Calculated properties

According to DFT-PBEsol, Ga₂CaSrH₂F₈ (space group I4/mmm) ((100)-plane biaxial strain: +2%) (remark: doubtful) has a CBM effective mass of 2.70 m_e.
At the mBJ level, perovskite MgGeO3 (space group Pnma) (-3% uniaxial strain along [001]) shows a CBM effective mass of 0.46 m_e.
At the DFT-PBE level, TiSiO₄ (space group Cmmm) shows a CBM effective mass of 0.83 m_e.
At the DFT-PBEsol level, a 2D sheet of InS (uniaxially strained by -1.2% along a shortest lattice vector) shows a CBM effective mass of 0.24 m_e.